| crystal | space group | case | functional | remark | result |
|---|---|---|---|---|---|
| gas-phase ion-pair formation e⁻ + Si(iPr)F2 → Si(iPr)F⁺ + F⁻ + e⁻ | - | - | B2GP-PLYP-D3(BJ)//ωB97X-D3(BJ) | not checked against measurements | thermochemical threshold at 0 K 10.06 eV |
| dissociation of CNH* into NH* and C* on Si-terminated C49 TiSi2(021) (lattice parameters a < c < b) | - | - | rev-vdW-DF2 | this method missed its lab check | reaction barrier measured from the adsorbed reactant 0.72 eV |
| K2Mg5Sn3 | I4/mmm, no. 139 | DFT-r2SCAN optimised crystal structure | r2SCAN with spin–orbit coupling | - | average Fermi velocity 2.61 ×10⁵ m/s |
| gallium(III) arsenide | F-43m, no. 216 | Si_As at the As core of the vacancy-type Frank partial dislocation, (111) stacking fault bounded by a 1/3⟨111⟩ partial running along ⟨110⟩, minimum-energy core found, linear defect density 1 per 16.0 Å | HSE06 on r2SCAN geometries | the same calculation in r2SCAN missed its lab check in Si; includes the potential of a charged line, which depends on the cell | Eb to the dislocation (q = -1, Eb > 0 attractive) 0.58 eV |
| WCoP | Pnma | r2SCAN structure, axes b < a < c | r2SCAN + Boltzmann transport with a constant relaxation time | this method missed its lab check on Hall coefficients for a constant mean free path; the mean Hall coefficient's sign depends on the scattering that is assumed; so anisotropic that a polycrystal's value can lie far from the mean | low-field ordinary Hall constant at 295 K for a field applied along the a direction (positive if hole-like) 4.33 ×10⁻¹⁰ m³/C; ordinary RH (B ∥ b, B → 0, 295 K) -1.92 ×10⁻¹⁰ m³/C; RH (ordinary, B → 0, B ∥ c, T = 295 K, negative if electron-like) 2.24 ×10⁻¹⁰ m³/C; direction-averaged ordinary low-field Hall coefficient RH at 295 K (negative for electrons) 1.55 ×10⁻¹⁰ m³/C |
| bare CoSi2(111), ending in a Si-Co-Si trilayer | - | surface Si atom (bonded to 2 Co and 2 Si, and to F of the adsorbate; level with the adsorbate-free surface's top heavy atom) beside reacted F2 (split into 2 × F (on Si)), coverage 0.91 per nm² | RPBE ΔSCF on r2SCAN+rVV10 geometries | its lab check passed, but had no case like this; other products may be lower | EB(Si 2p3/2) (EF = 0, calibrated to one experimental line) 99.86 eV; silicon 2p3/2 core-electron binding energy shift (ΔCEBE) from the same level in the substrate 0.36 eV |
| dication [Al(C3H5O3)(H2O)4]²⁺ in water | - | octahedral, singlet, ligand bound by 1 alcohol OH and 1 carboxyl O, protonated at coordinated alcohol O; ligand, in any protonation state: L-lactate | B3LYP-D4/C-PCM with 12 explicit outer waters | - | avg. d(Al–O_carboxyl) 1.864 angstrom; mean bond length from Al to the ligand's alcohol OH 1.934 Å; average Al–OH₂ bond length 1.906 angstrom; number of solute–outer water hydrogen bonds with the solute as donor 9; number of H-bonds accepted from outer-shell waters 2 |
| NMe3 adsorbed on bare Si(100), with buckled dimers (p(2×2)) | - | 0.85 intact molecules per nm² | r2SCAN+rVV10 | this method missed its lab check | E_slab+ads − E_slab − E_ads,free -1.88 eV |
| 2-atom Co cluster on TiN(111) terminated by a complete NH layer at the positions of the next N layer | - | - | r2SCAN+rVV10 | an idealized termination; this method missed its lab check; reactions weren't searched for, so a lower one may exist | energy of the surface-bond-breaking configuration relative to the lowest-energy intact configuration -0.95 eV |
| MoBr4 adsorbed on Mo(110) | - | - | detailed balance with unit sticking on rev-vdW-DF2 | this method missed its lab check on binding energies; some starts fell apart, so it may be short-lived | log₁₀ of the desorption rate coefficient in s⁻¹ at 200 °C -49.0; log₁₀ of the desorption rate coefficient in s⁻¹ at 300 °C -37.4; log₁₀ of the desorption rate coefficient in s⁻¹ at 400 °C -29.2 |
| Cu native-oxide surrogate, Cu2O(100) with 5.6 bridging OH per square nanometer | - | inhibitor layer of 3-hexyne (bound by hexyne + H* → C6H11*), 1.43 nm² supercell | r2SCAN+rVV10 | this method missed its lab check on layers' densities and losses; this layer may not form | ΔE_rxn per added molecule, 0 → 0.7 nm⁻² -1.74 eV; ΔE_rxn per added molecule, 0.7 → 1.4 nm⁻² -1.81 eV; ΔE_rxn per added molecule, 1.4 → 2.1 nm⁻² -1.82 eV; ΔE_rxn per added molecule, 2.1 → 2.8 nm⁻² -1.76 eV; ΔE_rxn per added molecule, 2.8 → 3.5 nm⁻² -0.68 eV |
| pristine monoclinic HfO2(-111) | - | Hf atom (bonded to 4 Cl, and to 2 O of the surface) of intact adsorbed HfCl4, θ = 0.76 nm⁻² | HSE06 ΔSCF on r2SCAN+rVV10 geometries | not checked against measurements; partly dissociated, with a bond stretched by over 18%; less sure for a transition metal in a compound | Hf 4f7/2 chemical shift referenced to the hafnium atom bonded to 4 Cl in the free HfCl4 molecule -1.92 eV |